C at the Σ11 (113)[1-10] symmetric tilt grain boundary in fcc Cu, most stable interstitial site, one solute atom per 0.85 nm² by r2SCAN meta-GGA (remark: this method missed its lab check) => impurity segregation energy, bulk Cu interstitial site as zero (negative = exothermic segregation) -0.76 eV